Computed values

When a slab model of the (001) surface of Al2 Co1 Hf1 (film thickness ~13 Å, plane indexed on the ordered lattice, In replacing the outermost Al atoms) is calculated with PBEsol, the density of states within about 0.2 eV of the Fermi level is 0.485 states/eV per atom. When Cu1 Mg1 Ni1 Sc1(110) in F-43m, no. 216 (8.8-Å-thick slab) is calculated with HSE06, the density of states within about 0.2 eV of the Fermi level is 0.494 states/eV per atom. We ran r2SCAN+rVV10 on Mo1 Si10 W4(100) in C2/m, no. 12 (8.3-Å-thick slab) and found that its density of states within about 0.2 eV of the Fermi level is 0.402 states/eV per atom. When the (010) surface of Ta2WMo2 in Fmm2 (6.8 Å film) is calculated with optB88-vdW, the density of states within about 0.2 eV of the Fermi level is 1.010 states/eV per atom. We ran HSE06 on Cu2 Ir1 Ni1(110) in P4mm, no. 99 (5.5-Å-thick slab) and found that its density of states within about 0.2 eV of the Fermi level is 0.694 states/eV per atom. When Ba1 Mg1 Pd1 Sr1(11-20) in R3m, no. 160 (11.4-Å-thick slab) is calculated with AM05, the density of states within about 0.2 eV of the Fermi level is 0.562 states/eV per atom. We ran HSE06 on Ag2 Ca4 Ga1 Zn1(11-20) in R-3m, no. 166 (10.3-Å-thick slab) and found that its density of states within about 0.2 eV of the Fermi level is 0.538 states/eV per atom. When the (110) surface of Zr2Ni2GeSb in I-42d (4.2 Å film) is calculated with HSE06, the density of states within about 0.2 eV of the Fermi level is 0.830 states/eV per atom. When La3 P2 Pt3(110) in Cmcm, no. 63 (7.8-Å-thick slab) is calculated with PBEsol, the density of states within about 0.2 eV of the Fermi level is 0.642 states/eV per atom. When C2 In1 S1 Zr4(11-20) in P-6m2, no. 187 (8.4-Å-thick slab) is calculated with PBEsol, the density of states within about 0.2 eV of the Fermi level is 0.594 states/eV per atom. We ran r2SCAN+D3(BJ) on In1 Rh2 Y2(010) in Immm, no. 71 (11.6-Å-thick slab) and found that its density of states within about 0.2 eV of the Fermi level is 0.629 states/eV per atom. When As1 Hg1 P1(11-20) in R3m, no. 160 (3.5-Å-thick slab) is calculated with v2-sregTM, the density of states within about 0.2 eV of the Fermi level is 0.435 states/eV per atom. We ran HSE06 on Ag2 As1 S3(010) in Imm2, no. 44 (11.4-Å-thick slab) and found that its density of states within about 0.2 eV of the Fermi level is 0.102 states/eV per atom. We ran mBEEF on an isolated sheet of Ga4 S3 Te3 in Cm, no. 8 (thickness 1 layer) and found that its density of states within about 0.2 eV of the Fermi level is 0.135 states/eV per atom. When In3 La3 Pt2 Rh1(10-10) in P-62m, no. 189 (19.9-Å-thick slab) is calculated with vdW-DF3-opt2, the density of states within about 0.2 eV of the Fermi level is 0.717 states/eV per atom. When the (11-20) surface of LaIrNi2 in R3m (6.3 Å film) is calculated with LDA, the density of states within about 0.2 eV of the Fermi level is 1.013 states/eV per atom.